First-principles data

formula, space group, system, theory, result
Cr2Te2ClI, Pmm2, on the lattice of Cr2Se2ClI, rev-vdW-DF2, net spin moment 1.02 Bohr magnetons per atom
V₅C₄N, R3̄m, -, DFT-r2SCAN, elastic stiffness c33 584.7 GPa; elastic stiffness c44 217.9 GPa; ν_VRH 0.229; longitudinal wave speed cL in a polycrystal 10.10 km/s; transverse wave speed cT in a polycrystalline solid 5.984 km/s; Debye temperature ΘD from the average sound velocity 954.0 K
La₃PtGa₅, P6̄2m, -, DFT-r2SCAN, atomic volume 22.6 A^3/atom
AgCuGa₂Te₃Se, Pc, -, DFT-PBEsol, transverse wave speed cT in a polycrystalline solid 1.844 km/s; Debye temperature ΘD from the average sound velocity 205.3 K